isolated neutral Ne–Ag atom pair, lowest potential curve found, separated-atom asymptote set to zero by scalar-relativistic r2SCAN (remark: not checked against measurements) => two-body interaction energy at 1.8 Å separation 2.296 eV, two-body interaction energy at 2 Å separation 1.013 eV, two-body interaction energy at 2.2 Å separation 0.456 eV, two-body interaction energy at 2.4 Å separation 0.206 eV, two-body interaction energy at 2.6 Å separation 0.090 eV, two-body interaction energy at 2.8 Å separation 0.035 eV
isolated neutral Ga–Ta atom pair, lowest potential curve found, separated-atom asymptote set to zero by scalar-relativistic LDA (remark: not checked against measurements; lacks spin-orbit coupling, which matters here) => two-body interaction energy at 1 Å separation 164.8 eV, two-body interaction energy at 1.1 Å separation 103.1 eV, two-body interaction energy at 1.2 Å separation 65.08 eV, two-body interaction energy at 1.3 Å separation 41.37 eV, two-body interaction energy at 1.4 Å separation 26.05 eV, two-body interaction energy at 1.5 Å separation 16.17 eV
isolated neutral P–Cl atom pair, lowest potential curve found, separated-atom asymptote set to zero by scalar-relativistic MP2 (remark: not checked against measurements) => two-body interaction energy at 1 Å separation 72.81 eV, two-body interaction energy at 1.1 Å separation 45.68 eV, two-body interaction energy at 1.2 Å separation 27.32 eV, two-body interaction energy at 1.3 Å separation 15.36 eV, two-body interaction energy at 1.4 Å separation 7.727 eV, two-body interaction energy at 1.5 Å separation 2.951 eV
isolated neutral Mn–Nb atom pair, lowest potential curve found, separated-atom asymptote set to zero by scalar-relativistic PBE0 (remark: not checked against measurements) => two-body interaction energy at 0.6 Å separation 941.8 eV, two-body interaction energy at 0.7 Å separation 524.8 eV, two-body interaction energy at 0.8 Å separation 288.7 eV, two-body interaction energy at 0.9 Å separation 162.8 eV, two-body interaction energy at 1 Å separation 93.41 eV, two-body interaction energy at 1.1 Å separation 53.48 eV
isolated neutral C–Sb atom pair, lowest potential curve found, separated-atom asymptote set to zero by scalar-relativistic ωB97M-V (remark: not checked against measurements; the basis may hold a barely bound electron too tightly) => two-body interaction energy at 0.15 Å separation 10050.6 eV
an isolated pair of neutral Cu and Rh atoms, lowest electronic state found, relative to the separate atoms by scalar-relativistic ωB97M-V (remark: not checked against measurements) => two-body interaction energy at 0.3 Å separation 8265.5 eV, two-body interaction energy at 0.35 Å separation 5551.8 eV, two-body interaction energy at 0.4 Å separation 3844.1 eV, two-body interaction energy at 0.45 Å separation 2755.4 eV, two-body interaction energy at 0.5 Å separation 2020.8 eV, two-body interaction energy at 0.6 Å separation 1053.1 eV
isolated neutral Cs–Re atom pair, lowest potential curve found, separated-atom asymptote set to zero by scalar-relativistic r2SCAN (remark: not checked against measurements) => two-body interaction energy at 0.9 Å separation 510.1 eV, two-body interaction energy at 1 Å separation 325.0 eV, two-body interaction energy at 1.1 Å separation 210.2 eV
isolated neutral N–Pt atom pair, lowest potential curve found, separated-atom asymptote set to zero by scalar-relativistic LDA (remark: not checked against measurements) => two-body interaction energy at 0.5 Å separation 827.6 eV, two-body interaction energy at 0.6 Å separation 453.2 eV, two-body interaction energy at 0.7 Å separation 249.3 eV
isolated neutral Be–Ti atom pair, lowest potential curve found, separated-atom asymptote set to zero by scalar-relativistic Hartree-Fock (remark: not checked against measurements) => two-body interaction energy at 0.3 Å separation 881.2 eV, two-body interaction energy at 0.35 Å separation 607.3 eV, two-body interaction energy at 0.4 Å separation 434.2 eV, two-body interaction energy at 0.45 Å separation 321.3 eV, two-body interaction energy at 0.5 Å separation 245.0 eV, two-body interaction energy at 0.6 Å separation 150.5 eV
isolated neutral Al–Ru atom pair, lowest potential curve found, separated-atom asymptote set to zero by scalar-relativistic PBE0 (remark: not checked against measurements) => two-body interaction energy at 1.1 Å separation 59.16 eV, two-body interaction energy at 1.2 Å separation 36.93 eV, two-body interaction energy at 1.3 Å separation 22.96 eV, two-body interaction energy at 1.4 Å separation 13.75 eV, two-body interaction energy at 1.5 Å separation 7.684 eV, two-body interaction energy at 1.6 Å separation 3.784 eV
isolated neutral S–Nb atom pair, lowest potential curve found, separated-atom asymptote set to zero by scalar-relativistic LDA (remark: not checked against measurements) => two-body interaction energy at 0.2 Å separation 11798.1 eV, two-body interaction energy at 0.25 Å separation 7215.9 eV, two-body interaction energy at 0.3 Å separation 4722.2 eV, two-body interaction energy at 0.35 Å separation 3277.9 eV, two-body interaction energy at 0.4 Å separation 2350.0 eV, two-body interaction energy at 0.45 Å separation 1676.8 eV
isolated neutral Cr–Mn atom pair, lowest potential curve found, separated-atom asymptote set to zero by scalar-relativistic r2SCAN (remark: not checked against measurements) => two-body interaction energy at 0.5 Å separation 1062.0 eV, two-body interaction energy at 0.6 Å separation 530.2 eV, two-body interaction energy at 0.7 Å separation 278.1 eV, two-body interaction energy at 0.8 Å separation 153.5 eV, two-body interaction energy at 0.9 Å separation 87.48 eV, two-body interaction energy at 1 Å separation 49.74 eV
an isolated pair of neutral Rh and Re atoms, lowest electronic state found, relative to the separate atoms by scalar-relativistic LDA (remark: not checked against measurements) => two-body interaction energy at 0.4 Å separation 7604.1 eV, two-body interaction energy at 0.45 Å separation 5265.6 eV, two-body interaction energy at 0.5 Å separation 3715.2 eV, two-body interaction energy at 0.6 Å separation 1994.6 eV, two-body interaction energy at 0.7 Å separation 1137.4 eV, two-body interaction energy at 0.8 Å separation 659.1 eV
isolated neutral Ba–Hg atom pair, lowest potential curve found, separated-atom asymptote set to zero by scalar-relativistic r2SCAN (remark: not checked against measurements) => two-body interaction energy at 2.6 Å separation 0.977 eV, two-body interaction energy at 2.8 Å separation 0.402 eV, two-body interaction energy at 3 Å separation 0.140 eV, two-body interaction energy at 3.25 Å separation 0.014 eV, two-body interaction energy at 3.5 Å separation -0.102 eV
isolated neutral Sn–Ta atom pair, lowest potential curve found, separated-atom asymptote set to zero by scalar-relativistic Hartree-Fock (remark: not checked against measurements; lacks spin-orbit coupling, which matters here) => two-body interaction energy at 1.1 Å separation 185.2 eV, two-body interaction energy at 1.2 Å separation 123.0 eV, two-body interaction energy at 1.3 Å separation 82.30 eV, two-body interaction energy at 1.4 Å separation 55.44 eV, two-body interaction energy at 1.5 Å separation 37.61 eV, two-body interaction energy at 1.6 Å separation 25.73 eV
isolated neutral Al–Br atom pair, lowest potential curve found, separated-atom asymptote set to zero by scalar-relativistic r2SCAN (remark: not checked against measurements) => two-body interaction energy at 1.8 Å separation -1.779 eV, two-body interaction energy at 2 Å separation -3.897 eV
isolated neutral Br–Ru atom pair, lowest potential curve found, separated-atom asymptote set to zero by scalar-relativistic LDA (remark: not checked against measurements) => two-body interaction energy at 0.7 Å separation 725.4 eV, two-body interaction energy at 0.8 Å separation 448.6 eV, two-body interaction energy at 0.9 Å separation 281.5 eV, two-body interaction energy at 1 Å separation 175.5 eV, two-body interaction energy at 1.1 Å separation 108.4 eV, two-body interaction energy at 1.2 Å separation 66.92 eV
isolated neutral Li–V atom pair, lowest potential curve found, separated-atom asymptote set to zero by scalar-relativistic Hartree-Fock (remark: not checked against measurements) => two-body interaction energy at 0.7 Å separation 73.53 eV, two-body interaction energy at 0.8 Å separation 47.47 eV, two-body interaction energy at 0.9 Å separation 30.93 eV, two-body interaction energy at 1 Å separation 20.53 eV, two-body interaction energy at 1.1 Å separation 13.88 eV, two-body interaction energy at 1.2 Å separation 9.836 eV
isolated neutral Fe–Zr atom pair, lowest potential curve found, separated-atom asymptote set to zero by scalar-relativistic Hartree-Fock (remark: not checked against measurements) => two-body interaction energy at 1.2 Å separation 39.00 eV, two-body interaction energy at 1.3 Å separation 25.30 eV, two-body interaction energy at 1.4 Å separation 17.12 eV, two-body interaction energy at 1.5 Å separation 12.07 eV, two-body interaction energy at 1.6 Å separation 8.863 eV, two-body interaction energy at 1.8 Å separation 5.093 eV
an isolated pair of neutral F and Si atoms, lowest electronic state found, relative to the separate atoms by scalar-relativistic PBE0 (remark: not checked against measurements) => two-body interaction energy at 0.35 Å separation 859.2 eV, two-body interaction energy at 0.4 Å separation 607.6 eV, two-body interaction energy at 0.45 Å separation 443.7 eV, two-body interaction energy at 0.5 Å separation 334.4 eV, two-body interaction energy at 0.6 Å separation 206.7 eV, two-body interaction energy at 0.7 Å separation 131.1 eV
isolated neutral P–Ba atom pair, lowest potential curve found, separated-atom asymptote set to zero by scalar-relativistic MP2 (remark: not checked against measurements) => two-body interaction energy at 0.3 Å separation 5803.3 eV, two-body interaction energy at 0.35 Å separation 3930.6 eV, two-body interaction energy at 0.6 Å separation 890.7 eV, two-body interaction energy at 0.7 Å separation 539.6 eV, two-body interaction energy at 0.8 Å separation 345.7 eV, two-body interaction energy at 0.9 Å separation 235.2 eV
isolated neutral Sc–Sb atom pair, lowest potential curve found, separated-atom asymptote set to zero by scalar-relativistic LDA (remark: not checked against measurements) => two-body interaction energy at 1.2 Å separation 74.13 eV, two-body interaction energy at 1.3 Å separation 49.19 eV, two-body interaction energy at 1.4 Å separation 32.27 eV, two-body interaction energy at 1.5 Å separation 20.91 eV, two-body interaction energy at 1.6 Å separation 13.25 eV, two-body interaction energy at 1.8 Å separation 4.002 eV
isolated neutral Ag–Cd atom pair, lowest potential curve found, separated-atom asymptote set to zero by scalar-relativistic CCSD(T) (remark: not checked against measurements) => two-body interaction energy at 0.9 Å separation 394.6 eV, two-body interaction energy at 1 Å separation 255.4 eV, two-body interaction energy at 1.1 Å separation 167.2 eV, two-body interaction energy at 1.2 Å separation 111.4 eV, two-body interaction energy at 1.4 Å separation 47.99 eV, two-body interaction energy at 1.5 Å separation 30.92 eV
isolated neutral W–Pb atom pair, lowest potential curve found, separated-atom asymptote set to zero by scalar-relativistic r2SCAN (remark: not checked against measurements) => two-body interaction energy at 0.45 Å separation 7973.0 eV, two-body interaction energy at 0.5 Å separation 5542.1 eV, two-body interaction energy at 0.6 Å separation 2858.7 eV, two-body interaction energy at 0.7 Å separation 1592.1 eV, two-body interaction energy at 0.8 Å separation 927.2 eV, two-body interaction energy at 0.9 Å separation 559.9 eV
isolated neutral Cl–Se atom pair, lowest potential curve found, separated-atom asymptote set to zero by scalar-relativistic Hartree-Fock (remark: not checked against measurements) => two-body interaction energy at 0.2 Å separation 10768.3 eV, two-body interaction energy at 0.25 Å separation 6608.1 eV, two-body interaction energy at 0.3 Å separation 4282.2 eV, two-body interaction energy at 0.35 Å separation 2927.0 eV, two-body interaction energy at 0.4 Å separation 2097.9 eV, two-body interaction energy at 0.45 Å separation 1553.4 eV
isolated neutral He–Au atom pair, lowest potential curve found, separated-atom asymptote set to zero by scalar-relativistic CCSD(T) (remark: not checked against measurements) => two-body interaction energy at 2.4 Å separation 0.165 eV, two-body interaction energy at 2.6 Å separation 0.087 eV, two-body interaction energy at 2.8 Å separation 0.041 eV
isolated neutral Na–Ge atom pair, lowest potential curve found, separated-atom asymptote set to zero by scalar-relativistic PBE0 (remark: not checked against measurements) => two-body interaction energy at 1.6 Å separation 5.762 eV, two-body interaction energy at 1.8 Å separation 2.375 eV, two-body interaction energy at 2 Å separation 0.449 eV, two-body interaction energy at 2.2 Å separation -0.591 eV, two-body interaction energy at 2.4 Å separation -1.098 eV
isolated neutral Cu–Sb atom pair, lowest potential curve found, separated-atom asymptote set to zero by scalar-relativistic CCSD(T) (remark: not checked against measurements) => two-body interaction energy at 0.7 Å separation 684.0 eV, two-body interaction energy at 0.8 Å separation 420.4 eV, two-body interaction energy at 0.9 Å separation 263.7 eV, two-body interaction energy at 1 Å separation 162.8 eV, two-body interaction energy at 1.1 Å separation 100.3 eV, two-body interaction energy at 1.2 Å separation 62.45 eV
isolated neutral Se–Ir atom pair, lowest potential curve found, separated-atom asymptote set to zero by scalar-relativistic PBE0 (remark: not checked against measurements) => two-body interaction energy at 0.35 Å separation 8947.9 eV, two-body interaction energy at 0.4 Å separation 6133.3 eV, two-body interaction energy at 0.45 Å separation 4328.7 eV, two-body interaction energy at 0.5 Å separation 3092.9 eV, two-body interaction energy at 0.6 Å separation 1616.5 eV, two-body interaction energy at 0.7 Å separation 905.9 eV
isolated neutral He–I atom pair, lowest potential curve found, separated-atom asymptote set to zero by scalar-relativistic MP2 (remark: not checked against measurements) => two-body interaction energy at 0.1 Å separation 7089.5 eV, two-body interaction energy at 0.125 Å separation 4904.7 eV, two-body interaction energy at 0.15 Å separation 3589.0 eV, two-body interaction energy at 0.2 Å separation 2148.6 eV, two-body interaction energy at 0.25 Å separation 1384.4 eV, two-body interaction energy at 0.3 Å separation 925.9 eV
isolated neutral As–Zr atom pair, lowest potential curve found, separated-atom asymptote set to zero by scalar-relativistic CCSD(T) (remark: not checked against measurements) => two-body interaction energy at 1.5 Å separation 18.74 eV, two-body interaction energy at 1.6 Å separation 11.15 eV, two-body interaction energy at 1.8 Å separation 2.195 eV, two-body interaction energy at 2 Å separation -1.741 eV, two-body interaction energy at 2.2 Å separation -3.018 eV
isolated neutral Na–Ni atom pair, lowest potential curve found, separated-atom asymptote set to zero by scalar-relativistic Hartree-Fock (remark: not checked against measurements) => two-body interaction energy at 1.6 Å separation 5.853 eV, two-body interaction energy at 1.8 Å separation 3.705 eV, two-body interaction energy at 2 Å separation 2.533 eV, two-body interaction energy at 2.2 Å separation 1.552 eV